First-principles data

LAK on r2SCAN geometries predicts that a hydroxyl's H at interstitial H (charge -1; with two electrons trapped on metals) in indium zinc oxide (amorphous, 1 In per 5 Zn) (remark: such values missed their lab check, which had only other elements; a learned potential made the glass; most sites may ionize in a larger cell; some sites include a lasting rearrangement of the glass; most sites are probably less stable than at charge +1) has an absolute ²H quadrupole coupling constant C_Q, averaged over 8 sites of 0.220 MHz, a ²H C_Q magnitude (min. of 8 sites) of 0.140 MHz, a ²H C_Q magnitude (max. of 8 sites) of 0.301 MHz, a standard deviation (1σ) of the magnitude of the ²H quadrupolar coupling constant C_Q over 8 sites of 0.062 MHz, an average absolute value of C_Q(²H) across the 3 O–H sites whose O has 1 In and 2 Zn bonded neighbors of 0.228 MHz and a size of the quadrupole coupling C_Q of ²H (mean over the 3 sites where its O is bonded to 3 Zn) of 0.192 MHz.
r2SCAN+rVV10//rev-vdW-DF2 predicts that the elementary step *Al(CH3) + *H → *Al + *CH4 over Ni(111) (remark: this method puts whole depositions too far uphill) has a ΔrE for separately adsorbed species of 0.85 eV.
HSE06-D3//r2SCAN+rVV10 gives MoO2Cl2 on fluorinated wurtzite ZnO(10-10), surface F density 11.9 × 10¹⁴ cm⁻² (molecularly adsorbed at 0.75 per nm²) (remark: not checked against measurements; partly dissociated, with a bond stretched by over 18%; the surface is metastable, as it has a lower form; at best metastable, as a reacted form is lower in r2SCAN+rVV10; a bond of the surface opens) an adsorption energy (negative if bound) of -1.13 eV.
r2SCAN+rVV10 predicts that the reaction HF(g) → HF(surface, split or whole) on fluorinated monoclinic ZrO2(001) at 7.5 bridging F per square nanometre, following adsorption of 3.7 HF per square nanometre (cell area 1.07 nm²) (remark: not checked against measurements) has an average reaction energy from zero to this coverage of -1.58 eV and an average ΔE of reaction over the coverage range from 1.9 per nm² to the present coverage of -1.54 eV.
HSE06 predicts that an O vacancy near the interface of orthorhombic Hf0.5Zr0.5O2(100) on amorphous SiO2 (3.0 Å into the amorphous SiO2 from interface 1, at a site bonded to 2 Si, Fermi level at the VBM of orthorhombic Hf0.5Zr0.5O2, against O2 molecules) (remark: one site in one model; not checked against measurements) has a defect formation energy E_f for q = +2 of 0.73 eV, a defect formation energy E_f for q = +1 of 3.56 eV and a defect formation energy E_f for q = 0 of 5.44 eV.
ωB97M-V/SMD//B3LYP-D4 gives hydrolytic Si–N scission by the acid H3O⁺(aq) in a Si(NH2)2F-NH2 cluster representing silicon nitride (3 additional explicit water molecules, 1 M etchant, associative mechanism) (remark: this method missed its lab check; ωB97M-V's Si-N barriers are far below those from measured etch rates) a ΔE‡_elec(gas) contribution to ΔG‡ (25 °C) of 39.6 kJ mol⁻¹, an implicit solvation contribution to the free energy barrier at 25 °C of 7.0 kJ mol⁻¹, a ZPE correction to the activation free energy at 25 °C of -9.9 kJ mol⁻¹, a finite-temperature enthalpy correction to the Gibbs free energy barrier (without ZPVE) at 25 °C of -6.3 kJ mol⁻¹ and a -TΔS term in the Gibbs free energy barrier at 25 °C of 13.1 kJ mol⁻¹.
rev-vdW-DF2 predicts that the band of the C-F stretch of CF bonded to C and two F (mixed with the skeletal bend at C bonded to C and three F; one mode per cell) at the reacting site after the step OH* + CF3COOH → O2CCF3* + H2O on hydroxyl-terminated monoclinic HfO2(-111) with 2.3 terminal and 2.3 bridged OH per nm² (simulation cell of 1.3 nm²) (remark: not checked against measurements; the product may have lower forms) has an infrared intensity per cell for polarization perpendicular to the surface of 36 km/mol.
PBEsol on HSE06 geometries predicts that an O vacancy (charge 0; 1.6 Å into the amorphous SiO2 from the SiO2/HfO2 interface nearest the channel's upper face; nearest its centre are Si at 1.4 Å, Si at 1.4 Å and O at 2.1 Å) in a stack of HfO2-on-SiO2 dielectric stack on the (110) surface of silicon (remark: atoms' shifts narrowly missed their lab check; one small model of the interface) has a defect-induced initial-state O 1s core-level shift for one atom 3.5 Å from the defect center of 0.01 eV, a defect-induced initial-state O 1s core-level shift for one atom 3.8 Å from the defect center of 0.02 eV and a defect-induced initial-state Si 2p binding-energy shift averaged over 2 atoms 3.9 Å from the defect center of 0.03 eV.
HSE06-D3(BJ) on r2SCAN+rVV10 geometries gives a 0°-aligned SnS2-on-GaSe heterobilayer in the AbbA CaB registry (stacking listed bottom to top, anions in uppercase, layers strained to a common in-plane lattice constant) (remark: not checked against measurements) an electrostatic potential difference (vacuum above minus vacuum below) of -11.9 mV.
DD-r2SCAN gives Zn on Si's site in 3C-SiC (F-43m) (in its lowest form at each charge) (remark: not checked against measurements) a diagonal component of the isotropic elastic dipole tensor, P11 = P22 = P33 (charge state -2, EF at VBM, positive for lattice expansion) of 8.7 eV.
r2SCAN+rVV10//rev-vdW-DF2 gives NBN adsorbed on Ru(10-15) (remark: the same calculation in rev-vdW-DF2 missed its lab check) a formation energy E_f with respect to gaseous NH3, BH3 and H2 of -1.89 eV.
r²SCAN predicts that the N_O defect in a-In-Ga-Zn-O with a cation ratio of In:Ga:Zn = 2:1:3 (in place of an O atom that was bonded to two Zn (1.98, 2.02 Å) and two In (2.07, 2.23 Å)) (remark: a learned potential made the glass; not checked against measurements, and a related check on crystals missed; a single hole may be bound too weakly; one site in one model) has an effective correlation energy U_eff of 0.43 eV.
rev-vdW-DF2 predicts that the reaction MoOI2* → MoI2* + O* on Si-terminated hexagonal MoSi2(10-11) (remark: this method missed its lab check) has a forward barrier Ea,fwd, referenced to the adsorbed reactant of 0.90 eV.
r2SCAN+rVV10//rev-vdW-DF2 gives Ni(CH2CHCH2)2* dissociation into Ni(CH2CHCH2)* and CH2CHCH2* on the Ni/Si-terminated NiSi(111) surface (remark: the same calculation in rev-vdW-DF2 missed its lab check) a forward barrier Ea,fwd, referenced to the adsorbed reactant of 0.63 eV and a transition-state energy referenced to the vapour-phase reactant of -2.93 eV.
r²SCAN predicts that B4 Al0.83Sc0.17N with 4.17% cation deficiency and 4.17% nitrogen deficiency in the form of charge-compensating vacancies (zero stress, one Al38Sc8N46 SQS supercell, coherent switching path through the planar layered-hexagonal structure) (remark: the same calculation in r2SCAN+rVV10 missed its lab check; real films switch at far lower fields) has a forward-switching intrinsic Ec, from the steepest gradient of the energy–polarization path of 16.5 MV/cm and a backward intrinsic coercive field (maximum-slope estimate from the switching path) of 17.3 MV/cm.
HSE06 (partly with r2SCAN force constants) + T-matrix and Boltzmann transport predicts that a hydrogen interstitial defect in wurtzite indium(III) nitride (+1 charge state, excluding phonon scattering by free carriers, isotropic average) (remark: the same calculation in r2SCAN missed its lab check on dopants that give free carriers; the defect's scattering is probably a little low; from a small supercell, whose images affect the defect strongly; rough, as an atom is too loosely held to be harmonic) has a defect concentration for a 10% reduction in lattice thermal conductivity at 300 K of 7.9e+18 per cm³ and a defect concentration for a 50% reduction in lattice thermal conductivity at 300 K of 1.1e+20 per cm³.
r²SCAN gives an O atom (bonded to 1 Ga and 3 Zn; 3.37 Å from the defect) at an O vacancy (charge 0; the missing O was bonded to 1 In, 1 Ga and 2 Zn; nearest metals Zn at 1.6 Å, Ga at 1.8 Å, Zn at 1.8 Å, In at 2.9 Å and Zn at 3.4 Å) in amorphous In-Ga-Zn-O (In:Ga:Zn = 2:1:2) (remark: such values missed their lab check; a learned potential made the glass; the sign means little, as η is near 1) a C_Q(¹⁷O) of -2.42 MHz and an electric field gradient asymmetry parameter of 0.90.
RPBE//r2SCAN+rVV10 predicts that the etch step F2(g) → F (on a further Si and a further Si) + F (on the site's own Si), with the surface's Si-Si parted (the first reaction of F2 near the Si-Si back bond of (*Si)2SiF2; once the site has reacted with 1 F2) on Si(100) 2×1 with both atoms of every dimer bearing one F (cell area 1.18 nm²) (remark: r2SCAN+rVV10 missed its lab check on barriers; another bond may react more easily; the saddle may be that of another motion) has an activation energy from the adsorbed state of 0.15 eV, an ETS − E_separated reactants of 0.31 eV, a transition-state energy relative to the final state, ETS − EFS of 5.29 eV and an effective activation energy Ea,eff (largest uphill climb from any state to a later one) of 0.31 eV.
PBEsol gives polar orthorhombic (Pca21) HfO2 with Nb on 6.25% of the cation sites and N on 3.12% of the anion sites (stress-free, one quasi-random Hf30Nb2O62N2 cell, single domain, axis 1 the long one and 3 along the polarization as counted from fluorite) (remark: not checked against measurements) a second-order elastic constant C44 of 90 GPa, a second-order elastic constant C55 of 91 GPa and a second-order elastic constant C66 of 130 GPa.
PW6B95-D3(BJ)//ωB97X-D3(BJ) predicts that the gas-phase addition MoO2I2 + HI → MoO(OH)I3 (remark: not checked against measurements) has a ΔH of reaction at 298 K of -6.5 kJ mol⁻¹.
r2SCAN+rVV10 gives a gain peak (mostly the rock of CH3 bonded to N; the higher in wavenumber of 2 such) in the infrared difference spectrum (after less before, reacting groups only, field normal to the surface, 20 cm-1 line width) of the step O-H* + SiMe2(NMe2)2 → O-SiMe(NMe2)2* + CH4 on OH-terminated amorphous SiO2 (4.1 OH nm⁻²) (simulation cell of 1.5 nm²) (remark: such values missed their lab check in r2SCAN+rVV10; one small patch, and a learned potential made the glass; the product may have lower forms) a ν̃_harm of 1271 1/cm.
PBE0-D3(BJ)/SMD//B3LYP-D4 predicts that oxidative attack of aqueous HO2⁻ on the Si–H bond of Si(OH)2F-H (stepwise oxidation mechanism, 3 additional explicit waters, etchant concentration 1 mol/L) (remark: this method missed its lab check) has an effective activation Gibbs energy at 25 °C (maximum rise above the lowest preceding minimum, reactants included) of 56.2 kJ mol⁻¹ and a log10 of the Eyring rate constant per bond (s⁻¹) at 25 °C and 1 M etchant of 2.9.
ωB97M-V//ωB97X-D3(BJ) gives the gas-phase ion-pair dissociation e⁻ + SbClBr2 → SbBr2⁺ + Cl⁻ + e⁻ (remark: not checked against measurements) a thermochemical reaction threshold ΔE(0 K) of 7.83 eV.
r2SCAN on r2SCAN+rVV10 geometries gives a Ti atom (in C6H15O3Ti; bonded to 3 O, and to 2 O of the surface) of the adsorbed product of the step O-Ti(OiPr)3* + H2O → O-Ti(OH)(OiPr)2* + iPrOH (earlier: Ti(OiPr)4 binds at O-H and loses OiPr as iPrOH) on hydroxylated anatase TiO2(001) slab with 4.7 terminally bound OH per nm² of surface (coverage 0.78 × 10¹⁴ cm⁻²) (remark: the real surface's full reconstruction is left out; the product may have lower forms) a ground-state q_Bader(Ti) of 2.27 e, a Bader charge on core-ionised Ti, counting the hole's positive charge of 2.06 e and a Bader electron gain ΔN of the adsorbate in response to core ionization (overestimates the transferred charge) of 0.52.
RPBE//r2SCAN+rVV10 gives the ligand transfer F* + SiCl4 → Cl* + SiFCl3, which hands Cl to a top La atom (originally bonded to 9 F; already with 1 Cl in place of as many F) on LaF3(0001) (1.33 nm² cell) (remark: not checked against measurements) an adsorption energy of the unreacted molecule (negative = exothermic) of 0.37 eV.
PBEsol ΔSCF on r2SCAN+rVV10 geometries predicts that an N atom (in C2H6N; bonded to 2 C, and to Ga of the surface) of the adsorbed product of the step Hf(NMe2)4 → Hf(NMe2)3* + NMe2* on pristine GaAs (110) facet (coverage 0.74 × 10¹⁴ cm⁻²) (remark: its lab check passed, but had no case like this; the product may have lower forms) has an EB(N 1s) (adsorbate-free surface E_vac = 0, calibrated to one experimental line) of 402.34 eV.
one-shot HSE06 on r2SCAN+rVV10 orbitals and geometries gives an unsupported 6-cation-layer Hf0.5Zr0.5O2 (-111) slab cleaved from the monoclinic P21/c phase (Hf and Zr in alternate planes, bare, doped with 1 Ti for Hf per 44 Å² cell, dopants in the outermost cation layer) (remark: not checked against measurements; the k-mesh can miss a band edge) an ionization energy of the surface near the dopants of 7.76 eV, an ionization energy I of the face farther from the dopants of 7.59 eV, an electron affinity (E_vac − EC), near-dopant face of 2.65 eV, a χ (surface far from the dopants) of 2.48 eV and a calculated electronic band gap (counting any surface states) of 5.11 eV.
r²SCAN predicts that fcc Ir symmetric tilt Σ5 (310)/[001] GB with Co solute (substitutional at the most compressed Ir site, one solute per 0.94 nm²) (remark: this method missed its lab check) has a dopant or impurity segregation energy, bulk Ir substitutional site as zero (negative if trapped) of 0.02 eV.
B2GP-PLYP-D3(BJ)//ωB97X-D3(BJ) predicts that the gas-phase dissociative ionization e⁻ + SnCl4(OMe2) → SnCl3(OMe2)⁺ + Cl + 2 e⁻ (remark: not checked against measurements) has a thermochemical reaction threshold ΔE(0 K) of 10.29 eV.
rev-vdW-DF2//r2SCAN+rVV10 gives MoO2Cl2 adsorbed on a full inhibitor layer of trimethoxy(propyl)silane (bound by Si(nPr)(OMe)3 → SiC6H15O3* + ½ H2; 1.8 per nm²) on clean (111) facet of Pt (supercell area of 1.67 nm²) (remark: not checked against measurements) an E_ads of the molecule (negative = bound) of -0.44 eV.
r2SCAN+rVV10 gives a single Ru adatom on 3% biaxially tensile-strained Cu(111) a nearest-neighbor Cu distance at the lowest-energy site of 2.43 angstrom, a height above the topmost atom of the clean surface at the most stable adsorption site of 1.82 angstrom, a Bader charge in the ground-state adsorption site of 0.08 e, an absolute value of the Hirshfeld-projected spin moment on the adatom, most stable site of 2.62 Bohr magnetons and an energy in the hcp hollow less that in the fcc hollow of 0.014 eV.
LAK on r2SCAN geometries gives an O atom (bonded to 2 In and 2 Zn at 1.97 to 2.18 Å) (the higher in coupling of 2 such) in indium zinc oxide (amorphous, 1 In per 3 Zn) (quenched structure 3, no defects) (remark: such values missed their lab check; a learned potential made the glass) a C_Q(¹⁷O) of 3.02 MHz.